Computed values

Q: What does r²SCAN give for In₂Sr₃Ge in Pnma?
A: The heat of formation is -0.4 eV/atom.

Task: estimate the r²SCAN result for Ru₇Np₄Sb₆ in Im3̄m.
Answer: heat of formation -0.5 eV/atom

Task: estimate the r²SCAN result for Ni₂PrGe₂ in I4/mmm.
Answer: heat of formation -0.7 eV/atom

Task: estimate the r²SCAN result for InAuCa in Pnma.
Answer: heat of formation -0.8 eV/atom

Task: estimate the r²SCAN result for NbY₃O₇ in C222₁.
Answer: heat of formation -3.6 eV/atom

Q: What does r²SCAN give for Be₄OS₃ in Pmn2₁?
A: The heat of formation is -1.5 eV/atom.

Task: estimate the r²SCAN result for GaBe₂CuS₄ in I4̄.
Answer: heat of formation -1.0 eV/atom

Q: What does r²SCAN give for Ni₃W in I4/mmm?
A: The heat of formation is 0.0 eV/atom.

Q: What does r²SCAN give for Ruddlesden-Popper Ba2ZrO4 in I4/mmm?
A: The heat of formation is -3.4 eV/atom.

Q: What does r²SCAN give for delta′-SrSiO3 in P21/c?
A: The heat of formation is -3.2 eV/atom.
In experiments on SrSiO3 (C2/c), the formation enthalpy is -1633.9 kJ/mol (298 K).

Task: estimate the r²SCAN result for Th2Tl in I4/mcm.
Answer: heat of formation -0.2 eV/atom